DFT results

crystal & symmetry & system & method & remark & result \\
\hline
Zn$_{2}$LaSi$_{2}$ & No. 123 & at the lattice parameters of Mg$_{2}$LaSi$_{2}$ & DFT (PBEsol) & doubtful & (ρλ)_c 18.43 10⁻¹⁶ Ω m² \\
Ti2TaMo3 & P4mm & - & DFT (PBEsol) & - & (ρλ)_c 15.36 10⁻¹⁶ Ω m² \\
V2Ta3 & R-3m & on the lattice of V2Mo3 & r2SCAN meta-GGA & - & (ρλ)_c 5.351 10⁻¹⁶ Ω m² \\
SrMgZrPt$_{2}$ & No. 119 & at the lattice parameters of SrMgTiPt$_{2}$ & DFT (PBEsol) & - & (ρλ)_c 17.67 10⁻¹⁶ Ω m² \\
SrAgCuGe$_{2}$ & No. 119 & - & r2SCAN meta-GGA & - & (ρλ)_c 10.83 10⁻¹⁶ Ω m² \\
BaCaAlAu2 & I-4m2 & on the lattice of BaCaMgAu2 & r2SCAN meta-GGA & - & (ρλ)_c 30.27 10⁻¹⁶ Ω m² \\
La$_{2}$Ni & No. 140 & - & r2SCAN meta-GGA & - & (ρλ)_c 13.27 10⁻¹⁶ Ω m² \\
AgPt5 & P4/mmm & on the lattice of AgAl5 & r2SCAN meta-GGA & - & (ρλ)_c 17.19 10⁻¹⁶ Ω m² \\
Y$_{3}$Mg$_{2}$In & No. 123 & at the lattice parameters of Y$_{3}$Ag$_{2}$In & DFT (PBEsol) & - & (ρλ)_c 14.39 10⁻¹⁶ Ω m² \\
Ba$_{2}$MgRh & No. 160 & - & DFT (PBEsol) & - & (ρλ)_c 21.93 10⁻¹⁶ Ω m² \\
Ir2Al3 & I4/mmm & - & r2SCAN meta-GGA & - & (ρλ)_c 47.94 10⁻¹⁶ Ω m² \\
TiCo$_{2}$ZnGe$_{2}$ & No. 164 & at the lattice parameters of ScCo$_{2}$ZnGe$_{2}$ & DFT (PBEsol) & - & (ρλ)_c 12.15 10⁻¹⁶ Ω m² \\
BaSrCu$_{2}$Zn$_{2}$ & No. 164 & - & DFT (PBEsol) & - & (ρλ)_c 24.73 10⁻¹⁶ Ω m²; VRH Poisson's ratio 0.358; longitudinal sound speed in the polycrystalline material 3.264 km/s; aggregate shear-wave velocity V$_{S}$ 1.534 km/s; θ$_{D}$^el 178.6 K \\
TaSiAs & No. 129 & - & r2SCAN meta-GGA & - & (ρλ)_c 28.27 10⁻¹⁶ Ω m² \\
SrNi$_{2}$Cu$_{3}$ & No. 191 & - & DFT (PBEsol) & - & (ρλ)_c 14.54 10⁻¹⁶ Ω m²; VRH Poisson's ratio 0.303; longitudinal sound speed in the polycrystalline material 4.901 km/s; aggregate shear-wave velocity V$_{S}$ 2.605 km/s; θ$_{D}$^el 355.1 K \\
MoPt2 & I4/mmm & on the lattice of TaPt2 & DFT (PBEsol) & - & (ρλ)_c 35.15 10⁻¹⁶ Ω m² \\